First-principles data

| compound | symmetry | system | method | remark | result |
|---|---|---|---|---|---|
| amorphous In-Zn oxide (In:Zn = 1:3) | - | Zn atom (bonded to 4 O at 1.93 to 2.05 Å), defect-free, quenched sample 2 | DFT-r2SCAN | such values missed their lab check; a learned potential made the glass | quadrupole coupling C_Q of ⁶⁷Zn 18.4 MHz; field-gradient asymmetry η 0.76 |
| Al(CH₃)₂F* → Al(CH₃)F* + CH₃* on Al-terminated Al₃Ta(110) | - | - | rev-vdW-DF2 | this method puts whole depositions too far uphill | reaction energy (each species adsorbed separately) 0.26 eV |
| CoSi₂ | Fm3̄m, no. 225 | silicon-site carbon (C_Si) | DFT-r2SCAN | not checked against measurements; may not be converged with the cell's size | formation energy relative to that of C's most stable site (extreme Co-rich limit, where a native defect costs no energy) 0.60 eV; formation energy relative to that of C's most stable site (extreme Si-rich limit, where a native defect costs no energy) 2.00 eV; formation energy relative to that of C's most stable site (chemical potentials midway between their two extremes) 1.30 eV |
| Au(111)/Cu(111) interface between fcc Au and fcc Cu | - | stacking from bottom to top, 3:4 coincidence cell, strain ≤ 0.1%, close-packed rows rotated by 30° from one crystal to the next | DFT-r2SCAN | an idealized interface | net Bader charge per area of the lower Au -1.6 e/nm²; net Bader charge per area of the upper Cu 1.6 e/nm² |
| Br-substituted β-Ga₂O₃ (C2/m, Br on O sites, Br/(Br+O) = 5.56 at.%, 3.2×10²¹ cm⁻³) | - | periodic array of neutral dopants, site beside 3 Ga (1 of them tetrahedral), at the undoped r2SCAN lattice, no spin-orbit coupling | HSE06 on r2SCAN geometries | not checked against measurements; forms that distort the whole host were lower | shift of the valence band edge on doping (aligned at the host's cores) 0.381 eV; spectral weight kept by the valence band edge 54 %; share of the valence band edge on Br 30 %; shift of the conduction band edge on doping (aligned at the host's cores) -0.287 eV; spectral weight kept by the conduction band edge 91 %; share of the conduction band edge on Br 2.0 % |
| Al(C₂H₅)₂* fragmentation step giving Al(C₂H₅)* + C₂H₅* on an Al₃Sc(111) slab with an Al/Sc mixed termination | - | - | rev-vdW-DF2 | - | Al-C distance in the transition state (breaking bond) 2.52 Å; magnitude of the transition state's imaginary frequency (rigid slab) 112 cm-1; zero-point correction to the forward barrier -0.03 eV |
| oxidation of SiH₂(GeH₃)-GeH₃ (cluster representation of SiGe) at its Si–Ge bond by the aqueous H₂O₂/H₃O⁺ system | - | microsolvated by 3 additional waters, 1 M etchant with its components preassociated, oxidation in a single step | r2SCAN-D4/SMD//B3LYP-D4 | this method missed its lab check | Gibbs energy of the reactant complex relative to the separated reactants (25 °C) 22.6 kJ/mol; Gibbs energy of the transition state relative to the separated reactants (Si-O forms, Ge-O forms, Si-Ge breaks, O-O breaks and 2 H transfers, 25 °C) 96.8 kJ/mol; Gibbs energy of the product complex relative to the separated reactants (25 °C) -403.4 kJ/mol |
| inward O diffusion at Nb(110) | - | oxygen coverage 1.6 nm⁻², from the most favorable site on the surface to the most favorable one at most 2.15 Å beneath it | rev-vdW-DF2 | - | overall barrier (without zero-point energy) 1.69 eV; zero-point correction to the barrier -0.01 eV; rate prefactor (300 °C) 5.5e+12 s⁻¹ |